Computed values

Within DFT (PBE), NiPtGeSi (Pmn2$_{1}$, #31) (uniaxial strain ε = +0.8% along [001]) is found to have a density of states within about 0.2 eV of the Fermi level of 0.273 states/eV per atom.
Within PBE+D3(BJ), BiSb$_{3}$Se$_{4}$Te$_{2}$ (Pm, #6) (remark: doubtful: the gap is so narrow that the bands may be inverted) is found to have a hole mass (harmonic mean over directions) of 0.113 m_e.
Within rSCAN, B2 cobalt aluminide (Pm-3m, #221) (under 6 GPa pressure) is found to have a density of states within about 0.2 eV of the Fermi level of 0.327 states/eV per atom, a mean Fermi velocity of 3.117 10⁵ m/s, a Drude plasma energy (mean over directions) of 3.941 eV and a resistivity times mean free path, ρλ (mean over directions) of 18.79 10⁻¹⁶ Ω m².
GeSi$_{2}$N$_{4}$ (Cc, #9) (under biaxial strain of -0.5% in the (010) plane) was studied in GFN1-xTB (tight binding), where its energy relative to the unstrained cell equals 0.630 meV/atom and its mean in-plane stress, positive in tension equals -1.817 GPa.
ThCr2Si2-type Co$_{2}$SrP$_{2}$ was studied in DFT-LDA, where its net magnetic moment equals 0.00 μB/atom.
tungsten was studied in DFT (PBEsol), where its density of states within about 0.2 eV of the Fermi level equals 0.449 states/eV per atom, its mean Fermi velocity equals 8.228 10⁵ m/s, its shear modulus (Hill average) equals 157.8 GPa, its Young's modulus (Hill average) equals 407.5 GPa, its elastic constant C11 equals 545.7 GPa and its elastic constant C12 equals 214.9 GPa. In experiments on it, the shear modulus is 150 GPa (approximate), the Young's modulus is 410 GPa (wire), the C11 is 513 GPa (single crystal) and the C12 is 204 GPa (single crystal, 300 K).
Within DFT (PBE), In$_{3}$BiO$_{6}$ (R3, #146) (+2.4% (11-20) biaxial strain, out-of-plane dimension fixed) is found to have an energy relative to the unstrained cell of 12.87 meV/atom and a mean in-plane stress, positive in tension of 6.139 GPa.
Within PET-OMat-S (machine-learned potential), CdMnSeTe (P3m1, #156) (remark: without LO-TO splitting) is found to have a highest zone-center phonon frequency of 160 cm-1.
VZr$_{2}$N$_{3}$ (P-6m2, #187) (at the lattice parameters of Nb$_{2}$VN$_{3}$) was studied in DFT (PBE), where its density of states within about 0.2 eV of the Fermi level equals 0.547 states/eV per atom.
Within WC, Co$_{3}$Pd (R-3m, #166) (under biaxial strain of -2.25% in the (0001) plane) is found to have a computed band gap of 0.00 eV.
Within DFT (PBE), 2H-silver is found to have a lowest optical phonon at the zone centre (negative if imaginary) of 57.96 cm⁻¹.
Mo$_{2}$NbZrN$_{4}$ (P2/m, #10) was studied in DFT (PBEsol), where its lattice constant a equals 5.024 Å, its lattice constant b equals 2.898 Å, its lattice constant c equals 5.766 Å, its density equals 8.545 g/cm³, its mean distance to the nearest neighbour equals 2.182 Å and its β of the conventional cell equals 90.05 °.